| Crystal | Symmetry | Case | Theory | Result |
|---|---|---|---|---|
| BaRu2As2 | I4/mmm, no. 139 | at a pressure of 20 GPa | TPSS | density of states within about 0.2 eV of the Fermi level 0.383 states/eV per atom |
| K2MoCl6 | Fm-3m, no. 225 | biaxially strained by +2.25% in the (111) plane | DFT-PBEsol | density of states within about 0.2 eV of the Fermi level 0.566 states/eV per atom; spin polarisation near the Fermi level 100 %; largest spin moment on one atom 1.562 μB; energy relative to the unstrained cell 1.247 meV/atom; mean in-plane stress, positive in tension 0.642 GPa |
| Sr2RuSnO6 | I4/m, no. 87 | biaxially strained by +1.6% in the (001) plane | DFT-PBEsol | density of states within about 0.2 eV of the Fermi level 0.445 states/eV per atom; spin polarisation near the Fermi level -99.44 %; largest spin moment on one atom 1.384 μB; energy relative to the unstrained cell 4.761 meV/atom; mean in-plane stress, positive in tension 4.148 GPa |
| TiPtSe4 | C2/m | - | rev-vdW-DF2 | density of states within about 0.2 eV of the Fermi level 0.297 states/eV per atom |